In3Al3P4As2 (P3m1), (0001) in-plane biaxial strain of +2%; PET-OMat-S (machine-learned potential); energy difference ΔE with respect to the unstrained lattice 8.235 meV atom⁻¹; half-trace of the in-plane stress tensor (compression negative) 2.615 GPa
Pt5Ag (P4/mmm), (100) in-plane biaxial strain of +1.6%; MACE-MPA-0 (machine-learned potential); energy difference ΔE with respect to the unstrained lattice 7.892 meV atom⁻¹; half-trace of the in-plane stress tensor (compression negative) 4.897 GPa